With ωB97X-D3(BJ), we obtain for the reaction RhCl(PF₃)₂(g) + SiHCl₃(g) → Rh(SiCl₃)(PF₃)₂(g) + HCl(g) a Rh-Cl distance (reacting bond in the first reactant) of 2.26 Å, a Rh-Cl Mayer bond order (reacting bond in the first reactant) of 0.86, a Hirshfeld charge on the Rh in the first reactant of 0.13 e, a H-Si distance (reacting bond in the second reactant) of 1.47 Å and a H-Si Mayer bond order (reacting bond in the second reactant) of 0.94.